{"compound": "W", "space_group": "Pm-3n", "system": "A15 structure, in tension along [100], other stresses relaxed", "method": "DFT-r2SCAN", "remark": "past the first instability in r2SCAN", "interatomic distance for the most elongated W–W neighbor pair under 30% tensile strain [Å]": 3.283, "interatomic distance for the most elongated W–W neighbor pair under 32.5% tensile strain [Å]": 3.346, "interatomic distance for the most elongated W–W neighbor pair under 35% tensile strain [Å]": 3.409, "interatomic distance for the most elongated W–W neighbor pair under 37.5% tensile strain [Å]": 3.472, "interatomic distance for the most elongated W–W neighbor pair under 40% tensile strain [Å]": 3.536}